Simulation summary

Q: What does r2SCAN meta-GGA give for Co diffusion via vacancies in molybdenum disilicide [I4/mmm, tetragonal] (occupying the Si lattice site, associated with a missing Si atom)?
A: The net atomic charge of Co from Bader analysis, lowest-energy state is 0.13 e, the magnetic moment of the cobalt atom in the minimum-energy configuration is 1.72 μB, the relaxation volume in the lowest-energy state is -1.7 Å³, the shortest Co-Mo distance in the lowest-energy state is 2.45 Å and the shortest Co-Si distance in the lowest-energy state is 2.51 Å.

Q: What does r2SCAN on r2SCAN+rVV10 geometries give for a surface Co atom (bonded to 9 Co, and to Cl of the adsorbate; level with the adsorbate-free surface's top heavy atom; one of 3 alike) beside the adsorbed product of the step SiCl4 → SiCl3* + Cl* on bare Co(0001) surface (areal coverage of 1.19 per square nanometer) (remark: the product may have lower forms)?
A: The ground-state Bader charge of Co is 0.14 e, the Bader atomic charge q(Co) in the core-hole final state, hole charge counted is 0.01 e, the local spin magnetic moment on Co in the ground state is 1.86 μB and the site-resolved Co spin moment after core-hole creation is 0.52 μB.

Task: estimate the r2SCAN on r2SCAN+rVV10 geometries result for a Co atom (in CoHO2; bonded to O, and to 2 O of the surface) of the adsorbed product of the step O-Co(C5H5)* + H2O2 → O-Co(OOH)* + CpH (earlier: CoCp2 binds at O-H and loses Cp as CpH) on hydroxylated α-cristobalite SiO2(101) (single silanols, 4.9 OH/nm²) (areal coverage of 0.61 per square nanometer) (remark: the product may have lower forms; less sure, as electrons probably drifted into a level that the hole pulls down).
Answer: Bader atomic charge q(Co) in the core-hole final state, hole charge counted 1.17 e, site-resolved Co spin moment after core-hole creation 1.54 μB and number of electrons gained by the adsorbate on core-hole formation from Bader analysis, which overestimates the charge transfer 0.59

Task: estimate the r2SCAN meta-GGA result for Co on Si's site in 4H-SiC [P63mc] (4H polytype, charge +1, on the Si site with 4 C at 1.89 to 1.90 Å, atom: Co with 4 C at 1.88 to 1.90 Å, part of the defect).
Answer: ground-state Bader charge of Co 0.74 e